r2SCAN meta-GGA run on SmTl3(110) surface (Pm-3m), half a plane of Tl termination above SmTl finished: outward displacement of the outermost Tl atoms relative to the slab centre = -0.09 Å